{"compound": "TaNbN2", "space_group": "P-6m2", "system": "+3% biaxial strain in the (11-20) plane, other dimensions held", "method": "DFT (PBE)", "average DOS within approximately ±0.2 eV of the Fermi level [states/eV per atom]": 0.201, "Fermi-surface average of vF [10⁵ m/s]": 3.759, "strain energy per atom [meV atom⁻¹]": 43.44, "mean in-plane stress σ∥ (positive = tensile) [GPa]": 20.19}
{"compound": "rock-salt InN", "space_group": "Fm3̄m, #225", "system": "at 3 GPa", "method": "TPSS", "average DOS within approximately ±0.2 eV of the Fermi level [states/eV per atom]": 0.009}
{"compound": "Ta₂NbP₃", "space_group": "P6̄, #174", "method": "DFT (r2SCAN)", "average DOS within approximately ±0.2 eV of the Fermi level [states/eV per atom]": 0.386}
{"compound": "ScTaFe₃Pt₃", "space_group": "P4̄m2, #115", "system": "+1% biaxial strain in the (001) plane", "method": "AM05", "average DOS within approximately ±0.2 eV of the Fermi level [states/eV per atom]": 0.680, "spin polarization near EF [%]": -85.86, "maximum site-projected spin moment [μ_B]": 2.201}